Computed values

In the lab, C (Fd-3m) shows a thermal conductivity of 2000 W/(m K) (diamond, 293 K). When cubic diamond (carbon) is calculated with PET-OMat-S (machine-learned potential), the orientation-averaged phonon thermal conductivity at 300 K is 2245 W m-1 K-1 and the mean κ_lat of the monoisotopic crystal at T = 300 K is 3178 W m-1 K-1. When Pt₂SeS [No. 69] is calculated with SG4, the E_form is -0.28 eV atom⁻¹.